Calculated properties

- RbNa₂PdO₂ in Pnnm, no. 58: r2SCAN meta-GGA nearest-neighbour Pd–O distance 1.95 Å, nearest-neighbour Na–O distance 2.26 Å, nearest-neighbour Rb–O distance 3.01 Å
- Pd₅SiSb in P4/mmm, no. 123: r2SCAN meta-GGA nearest-neighbour Pd–Si distance 2.44 Å, nearest-neighbour Pd–Sb distance 2.81 Å
- C14H24Br3CoN4 in P-1: r²SCAN+rVV10 nearest-neighbour H–C distance 1.09 Å, nearest-neighbour N–C distance 1.29 Å, nearest-neighbour N–Co distance 1.91 Å, nearest-neighbour Co–Br distance 2.39 Å, nearest-neighbour H–Br distance 2.70 Å
- MgCoPt₂ in P4/mmm, no. 123: r2SCAN meta-GGA nearest-neighbour Co–Pt distance 2.63 Å, nearest-neighbour Mg–Pt distance 2.77 Å
- V₂CoPtH in P4/mmm, no. 123: r2SCAN meta-GGA nearest-neighbour Co–H distance 1.88 Å, nearest-neighbour V–H distance 1.89 Å, nearest-neighbour V–Pt distance 2.67 Å
- Rb₂Li₂SeS in P4mm, no. 99: r²SCAN+rVV10 nearest-neighbour Li–S distance 2.57 Å, nearest-neighbour Li–Se distance 2.63 Å, nearest-neighbour Rb–Li distance 3.30 Å, nearest-neighbour Rb–Se distance 3.40 Å
- Ba₈P₃N in C222, no. 21: r²SCAN+rVV10 nearest-neighbour Ba–N distance 2.77 Å, nearest-neighbour Ba–P distance 3.12 Å
- K₂LiRh₃F₁₂ in R3̄m, no. 166: r2SCAN meta-GGA nearest-neighbour Rh–F distance 1.96 Å, nearest-neighbour Li–F distance 2.00 Å, nearest-neighbour K–F distance 2.79 Å